Computed values

| compound | space group | system | theory | theoretical band gap [eV] |
|---|---|---|---|---|
| TiVAs | P4/nmm, no. 129 | (101)-oriented surface, 9.5 Å thick film | HSE | 0.00 |